DFT results

compound & symmetry & case & method & remark & result \\
\hline
SrAu2 & Imma & r2SCAN structure, axes a < b < c & PBEsol & - & ballistic-limit conductance per cross-sectional area, current crossing the (111) plane 0.418 ×10¹⁵ S/m² \\
Au2PbP2 & Cmcm & r2SCAN structure, axes a < c < b & r2SCAN & - & ballistic-limit conductance per cross-sectional area, current crossing the (111) plane 0.515 ×10¹⁵ S/m² \\
Sc5Re2C7 & Cmmm & r2SCAN structure, axes c < a < b & LAK & - & ballistic-limit conductance per cross-sectional area, current crossing the (001) plane 0.271 ×10¹⁵ S/m²; ballistic-limit conductance per cross-sectional area, current crossing the (100) plane 0.370 ×10¹⁵ S/m²; ballistic-limit conductance per cross-sectional area, current crossing the (010) plane 0.0874 ×10¹⁵ S/m²; ballistic-limit conductance per cross-sectional area, current crossing the (110) plane 0.327 ×10¹⁵ S/m²; ballistic-limit conductance per cross-sectional area, current crossing the (101) plane 0.302 ×10¹⁵ S/m²; ballistic-limit conductance per cross-sectional area, current crossing the (011) plane 0.267 ×10¹⁵ S/m² \\
InCa & I4/mmm, No. 139 & DFT-r2SCAN optimised crystal structure & r2SCAN with spin–orbit coupling & - & ballistic-limit conductance per cross-sectional area, current crossing the (001) plane 0.501 ×10¹⁵ S/m²; ballistic-limit conductance per cross-sectional area, current crossing the (100) plane 0.216 ×10¹⁵ S/m²; ballistic-limit conductance per cross-sectional area, current crossing the (110) plane 0.236 ×10¹⁵ S/m²; ballistic-limit conductance per cross-sectional area, current crossing the (101) plane 0.412 ×10¹⁵ S/m²; ballistic-limit conductance per cross-sectional area, current crossing the (111) plane 0.376 ×10¹⁵ S/m² \\
Ni2TaTeSe & Pnma, No. 62 & DFT-r2SCAN optimised structure, b_0 < a_0 < c_0 & LAK & without dispersion, so weakly bound layers or chains may lie too far apart & ballistic-limit conductance per cross-sectional area, current crossing the (001) plane 0.0459 ×10¹⁵ S/m²; ballistic-limit conductance per cross-sectional area, current crossing the (100) plane 0.464 ×10¹⁵ S/m²; ballistic-limit conductance per cross-sectional area, current crossing the (010) plane 0.405 ×10¹⁵ S/m²; ballistic-limit conductance per cross-sectional area, current crossing the (110) plane 0.416 ×10¹⁵ S/m²; ballistic-limit conductance per cross-sectional area, current crossing the (101) plane 0.434 ×10¹⁵ S/m²; ballistic-limit conductance per cross-sectional area, current crossing the (011) plane 0.398 ×10¹⁵ S/m² \\
Sr3Al2Ge2 & Immm & r2SCAN structure, axes a < b < c & LAK & - & ballistic-limit conductance per cross-sectional area, current crossing the (001) plane 0.0426 ×10¹⁵ S/m²; ballistic-limit conductance per cross-sectional area, current crossing the (100) plane 0.225 ×10¹⁵ S/m²; ballistic-limit conductance per cross-sectional area, current crossing the (010) plane 0.182 ×10¹⁵ S/m²; ballistic-limit conductance per cross-sectional area, current crossing the (110) plane 0.218 ×10¹⁵ S/m²; ballistic-limit conductance per cross-sectional area, current crossing the (101) plane 0.220 ×10¹⁵ S/m²; ballistic-limit conductance per cross-sectional area, current crossing the (011) plane 0.177 ×10¹⁵ S/m² \\
HgPd & P213, No. 198 & DFT-r2SCAN optimised crystal structure & HSE06 & - & ballistic-limit conductance per cross-sectional area, current crossing the (001) plane 0.573 ×10¹⁵ S/m²; ballistic-limit conductance per cross-sectional area, current crossing the (110) plane 0.572 ×10¹⁵ S/m²; ballistic-limit conductance per cross-sectional area, current crossing the (111) plane 0.574 ×10¹⁵ S/m² \\
Cu4Zr3Si4 & Immm, No. 71 & r2SCAN-relaxed structure, a < b < c & LAK & - & ballistic-limit conductance per cross-sectional area, current crossing the (001) plane 0.389 ×10¹⁵ S/m²; ballistic-limit conductance per cross-sectional area, current crossing the (100) plane 0.356 ×10¹⁵ S/m²; ballistic-limit conductance per cross-sectional area, current crossing the (010) plane 0.482 ×10¹⁵ S/m²; ballistic-limit conductance per cross-sectional area, current crossing the (110) plane 0.394 ×10¹⁵ S/m²; ballistic-limit conductance per cross-sectional area, current crossing the (101) plane 0.355 ×10¹⁵ S/m²; ballistic-limit conductance per cross-sectional area, current crossing the (011) plane 0.461 ×10¹⁵ S/m² \\